First-principles data

N diffusion along the Σ9 (221)[1-10] symmetric tilt grain boundary in bcc Mo; DFT-r2SCAN (remark: this method missed its lab check); energy of substitutional N above the most favourable N configuration there: 0.44 eV; energy penalty for interstitial occupancy by N relative to its most stable state there: 0.00 eV
N diffusion along the Σ5 (310)[001] symmetric tilt grain boundary in bcc W; DFT-PBEsol (remark: the same calculation in r2SCAN missed its lab check); energy of substitutional N above the most favourable N configuration there: 1.92 eV; energy penalty for interstitial occupancy by N relative to its most stable state there: 0.00 eV
N diffusion in bulk fcc Cu; RPBE (remark: the same calculation in r2SCAN missed its lab check); energy of substitutional N above the most favourable N configuration there: 0.69 eV; energy penalty for interstitial occupancy by N relative to its most stable state there: 0.00 eV